Simulation summary

| crystal | case | method | remark | ⁷¹Ga quadrupole coupling constant (C_Q) [MHz] |
|---|---|---|---|---|
| amorphous oxide of In and Ga in the atomic ratio 1:2 | Ga atom (bonded to 4 O; 2.46 Å from the defect) at interstitial H (charge +1; as a hydroxyl; nearest metals Ga at 2.4 Å, Ga at 2.5 Å, In at 2.6 Å, In at 2.9 Å and In at 3.1 Å) | HSE06 on r²SCAN geometries | such values missed their lab check; a learned potential made the glass | 8.2 |